Calculated properties

We ran MACE-MPA-0 (machine-learned potential) on a neutral Y vacancy in Y3IrAl3SnGe (P3) (27-atom cell, from the pure elements) and found that its defect formation energy is 2.87 eV. We ran MACE-MPA-0 (machine-learned potential) on neutral V_{S} (site 3 of 8) in SnZrNb2S8 (No. 156) (48-atom cell, from the pure elements) (remark: doubtful: it includes the strain energy of another functional's geometry) and found that its defect formation energy is 2.57 eV. When neutral V_{Tl} in Tl2CuNiF6 (No. 123) (30-atom cell, from the pure elements) is calculated with GGA-PBEsol (remark: not the ground state; doubtful), the defect formation energy is 2.26 eV. When neutral V_{Ge} (site 3 of 3) in Si2CGe (No. 25) (48-atom cell, from the pure elements) is calculated with OFR2 (remark: doubtful: it includes the strain energy of another functional's geometry), the defect formation energy is 0.27 eV. We ran optB88-vdW on a neutral Rh vacancy in Sr2Rh3Zn (R-3m) (24-atom cell, from the pure elements) (remark: doubtful: it includes the strain energy of another functional's geometry) and found that its defect formation energy is 1.15 eV. We ran r²SCAN on a neutral Ba vacancy in BaAgIn6 (P4/mmm) (32-atom cell, from the pure elements) (remark: doubtful) and found that its defect formation energy is 3.18 eV. When neutral O_{i} in SrCuO6I (No. 149) (27-atom cell, from the pure elements) is calculated with MACE-MPA-0 (machine-learned potential), the defect formation energy is 0.91 eV. When neutral V_{B} in Mn2Rh6B (No. 225) (36-atom cell, from the pure elements) is calculated with HSE (remark: doubtful: it includes the strain energy of another functional's geometry), the defect formation energy is 1.67 eV. We ran GGA-PBEsol on neutral Zr_{W} (site 2 of 2) in Zr3W3N4 (No. 5) (30-atom cell, from the pure elements) and found that its defect formation energy is -2.72 eV. When neutral Sn_{Na} (site 2 of 2) in Na2CdSnCl6 (No. 146) (30-atom cell, from the pure elements) is calculated with r2SCAN+D3(BJ) (remark: doubtful: the cell isn't fully relaxed), the defect formation energy is 4.41 eV. When neutral V_{Bi} (next to 8 Bi, 2 Ca and 2 La) in CaLaBi6 (No. 123) (32-atom cell, from the pure elements) is calculated with optPBE-vdW (remark: doubtful: it includes the strain energy of another functional's geometry), the defect formation energy is 0.37 eV. When neutral Mo_{Ag} in Mo4Pt3Ag (No. 35) (32-atom cell, from the pure elements) is calculated with MACE-MPA-0 (machine-learned potential), the defect formation energy is -0.95 eV. When a neutral In interstitial in In4Al4As3Sb5 (Cm) (32-atom cell, from the pure elements) is calculated with GGA-PBEsol, the defect formation energy is 2.35 eV. We ran PET-OMat-S (machine-learned potential) on neutral P_{Se} in ScZrPSe (No. 160) (52-atom cell, from the pure elements) and found that its defect formation energy is 0.45 eV. When neutral V_{Be} in BeZnS2 (No. 33) (32-atom cell, from the pure elements) is calculated with r²SCAN, the defect formation energy is 5.12 eV. When neutral V_{Hf} in La2HfO5 (No. 63) (48-atom cell, from the pure elements) is calculated with GGA-PBEsol, the defect formation energy is 17.06 eV. We ran PET-OMat-S (machine-learned potential) on neutral Ga_{N} in Ti4CuGaN2 (No. 187) (32-atom cell, from the pure elements) and found that its defect formation energy is 7.18 eV. When a neutral Sn vacancy (site 1 of 4) in MgLa2Sn9 (P4/mmm) (24-atom cell, from the pure elements) is calculated with r²SCAN (remark: doubtful), the defect formation energy is 0.18 eV. We ran rev-vdW-DF2 on a neutral Y vacancy in Sr2YS3 (P-3m1) (24-atom cell, from the pure elements) and found that its defect formation energy is 2.29 eV. When neutral N_{i} in InAl7N8 (No. 8) (32-atom cell, from the pure elements) is calculated with r²SCAN, the defect formation energy is 4.05 eV. When neutral Vac_{O} (site 7 of 8) in zeta-V2O5 (42-atom cell, O-rich) is calculated with r2SCAN+D3(BJ)-ATM, the defect formation energy is 1.96 eV. We ran MACE-MPA-0 (machine-learned potential) on neutral V_{Se} (next to 1 Cu and 1 Se) in CsCuSe4 (No. 19) (48-atom cell, from the pure elements) and found that its defect formation energy is 0.64 eV. When neutral V_{Al} (next to 10 Al) in LaRhAl11 (No. 2) (26-atom cell, from the pure elements) is calculated with GGA-PBEsol, the defect formation energy is 0.24 eV. We ran r²SCAN on neutral V_{Sn} in Ca2Pd4InSn (No. 164) (32-atom cell, from the pure elements) (remark: doubtful) and found that its defect formation energy is 2.66 eV. When a neutral Cu-on-Ag antisite in NiAgCu5 (I4mm) (35-atom cell, from the pure elements) is calculated with r²SCAN, the defect formation energy is -0.23 eV. When a neutral Te vacancy (site 1 of 2) in CaMo6Te6 (P-6) (26-atom cell, from the pure elements) is calculated with optB88-vdW (remark: doubtful: it includes the strain energy of another functional's geometry), the defect formation energy is 2.42 eV. When neutral Ta_{Ga} in Hf3Ta2Ga3 (No. 162) (48-atom cell, from the pure elements) is calculated with PET-OMat-S (machine-learned potential), the defect formation energy is 1.75 eV. When neutral Sr_{i} in SrCaGa4O8 (No. 44) (28-atom cell, from the pure elements) is calculated with r2SCAN+rVV10 (remark: doubtful: it includes the strain energy of another functional's geometry), the defect formation energy is -0.90 eV. We ran r2SCAN+D3(BJ) on neutral V_{Li} in Li2HOCl (No. 99) (40-atom cell, from the pure elements) and found that its defect formation energy is 5.20 eV. We ran r²SCAN on neutral vanadium on the Al site in V4MoAl (No. 123) (24-atom cell, from the pure elements) and found that its defect formation energy is 0.59 eV. We ran SevenNet-0 (machine-learned potential) on a neutral Si interstitial in CoNi3Si8 (Cmmm) (24-atom cell, from the pure elements) and found that its defect formation energy is 3.54 eV. We ran r²SCAN on neutral Pd_{i} in Pd13Tl9 (No. 164) (44-atom cell, Tl-rich) and found that its defect formation energy is 1.23 eV.